Simulation summary

| Compound | Symmetry | System | Theory | Remark | Result |
|---|---|---|---|---|---|
| Rb2AgTlF6 | C2/m | -1% uniaxial strain along [100] | HSE | - | calculated band gap 2.7 eV |
| HgMoF6 | R-3m | - | r2SCAN+rVV10 | - | median optical excitation energy 0.936 eV |
| GaHf2N | P6_3/mmc | - | PET-OMat-S (machine-learned potential) | without LO-TO splitting | top zone-centre optical mode 532 cm^-1 |
| Li7Nb12N24 | P-1 | - | LDA | - | near-Fermi-level density of states (DOS, window half-width ≈ 0.4 eV) 0.169 states/eV per atom |
| BaFScSn | P4/nmm | - | GLLB-SC | doubtful | directionally averaged hole effective mass (harmonic mean) 2.288 mₑ |
| Nb2Pt3 | I4/mmm | - | optB88-vdW | - | near-Fermi-level density of states (DOS, window half-width ≈ 0.2 eV) 0.625 states/eV per atom |
| ordered CdHf0.5Ti0.5O3 | R3 | uniaxially strained by +3% along [0001] | HSE | doubtful | directionally averaged hole effective mass (harmonic mean) 1.658 mₑ |
| ordered W0.5Mo0.5Se0.75Te1.25 | Cm | under an applied pressure of 8 GPa | HSE | - | calculated band gap 0.8 eV |
| MoS2Te2Zr | P-6m2 | lattice parameters set to TiMoS2Te2 values | vdW-DF-cx | - | near-Fermi-level density of states (DOS, window half-width ≈ 0.2 eV) 0.621 states/eV per atom |
| GeSiTaZr2 | Pmc2_1 | - | r²SCAN | - | near-Fermi-level density of states (DOS, window half-width ≈ 0.4 eV) 0.450 states/eV per atom |
| BiCsGeI6 | P-31c | - | TASK | - | calculated band gap 3.3 eV |
| CoLaRuSi2 | I-4m2 | - | HSE | - | near-Fermi-level density of states (DOS, window half-width ≈ 0.2 eV) 0.401 states/eV per atom |
| F6MgMn | P312 | - | WC | - | largest atomic spin magnetic moment 2.663 μ_B |
| SSe5VZr2 | P3m1 | - | rev-vdW-DF2 | - | formation energy -1.1 eV atom⁻¹ |
| HfMgRh4Zn2 | I4mm | - | MACE-MPA-0 (machine-learned potential) | - | arithmetic mean of the Voigt and Reuss shear moduli 72.48 GPa; Young's modulus E in the Hill approximation 189.8 GPa; maximum phonon frequency at Γ (simulation cell) 307.6 cm^-1; configurational energy relative to the ordered P4/mmm structure containing 100% unlike pairs -3.134 meV atom⁻¹; Voigt-Reuss-Hill Poisson ratio ν_VRH 0.310; longitudinal sound speed in the polycrystalline material 5.034 km/s |
| PdGeS3 | C2/m | - | rev-vdW-DF2 | - | median optical excitation energy 3.827 eV |
| NiAs-type ScTe | P63/mmc | -2.4% uniaxial strain along [11-20] | HSE | - | near-Fermi-level density of states (DOS, window half-width ≈ 0.2 eV) 0.510 states/eV per atom; ⟨vF⟩ 5.000 10⁵ m/s |
| FeNi5V2 | Cmmm | - | r²SCAN | doubtful | calculated band gap 0.0 eV |
| Fe7InN2 | Fm-3m | - | PET-OMat-S (machine-learned potential) | - | longitudinal sound speed in the polycrystalline material 5.729 km/s; polycrystalline transverse sound velocity 2.746 km/s; θD from elastic constants 409.4 K |
| Ba2BiO6Ta | R-3 | - | HSE | doubtful: it includes the strain energy of another functional's geometry | formation energy -2.6 eV atom⁻¹ |
| Mg3MnO4 | Pmmm | -0.8% biaxial strain in the (010) plane | GGA-PBEsol | - | magnetization M 0.0 μB/atom |
| Pd3S8V2 | P-3m1 | - | PET-OMat-S+D3(BJ) (machine-learned potential) | - | arithmetic mean of the Voigt and Reuss shear moduli 9.72 GPa; Young's modulus E in the Hill approximation 26.09 GPa; single-crystal elastic constant C11 38.39 GPa; single-crystal elastic constant C12 21.87 GPa; single-crystal elastic constant C13 17.86 GPa; single-crystal elastic constant C33 58.36 GPa |
| O12Sc6W | R-3 | uniaxially strained by +2% along [1-100] | SCAN0 | - | calculated band gap 5.7 eV |
| TiTaIrRu5 | Pmm2 | - | OFR2 | doubtful: it includes the strain energy of another functional's geometry | formation energy -0.3 eV atom⁻¹ |
| ordered Mg0.125Hg0.5Zn0.375S | P3m1 | - | revM06 | - | calculated minimum direct band gap 2.978 eV |
| MnCo2Pd4Pt | Fmm2 | - | r²SCAN | - | density 11.58 g/cc; average nearest-neighbour interatomic distance 2.681 Å; unit cell dimension a 5.445 Å; unit-cell edge length b 8.874 Å; c lattice constant 9.418 Å; mean Pd-site bond distance (CN = 12) 2.723 Å |
| AuRu4Ta | F-43m | lattice parameters set to TaFe4Au values | GGA-PBEsol | - | bulk modulus B 598 GPa |
| BInLi2S4 | Aem2 | - | PET-MAD-S 1.6 (machine-learned potential) | - | arithmetic mean of the Voigt and Reuss shear moduli 24.89 GPa; Young's modulus E in the Hill approximation 63.38 GPa; maximum phonon frequency at Γ (simulation cell) 702.5 cm^-1; ΔE vs. I-4 order 32.98 meV atom⁻¹; Voigt-Reuss-Hill Poisson ratio ν_VRH 0.273; longitudinal sound speed in the polycrystalline material 5.226 km/s |
| Cr5InV6 | Immm | lattice parameters set to V6Cr5Al values | GGA-PBEsol | doubtful: the average over energy may be far from the value at the Fermi level itself, and can even change the other way | near-Fermi-level density of states (DOS, window half-width ≈ 0.4 eV) 0.852 states/eV per atom |
| AsCsNa2 | R-3m | - | PBEsol+D3 | - | bulk modulus B 14 GPa |
| InGaB2N4 | P3m1 | - | vdW-DF | - | me* 0.27 mₑ |
| Cd2Pb3SnTe6 | P-3m1 | - | GGA-PBEsol | - | formation energy -0.3 eV atom⁻¹ |